compound & symmetry & functional & mean electron effective mass [electron masses] \\
\hline
SrRaBr₄ & R-3m & GGA-PBEsol & 0.30 \\
LiTlS & P3m1 & N12 & 0.47 \\